RuGe₈Te₂ [P3̄m1, No. 164] / r2SCAN / net magnetic moment: 0.0 μB/atom
Sb7Te [R-3m] / r²SCAN+rVV10 / net magnetic moment: 0.0 μB/atom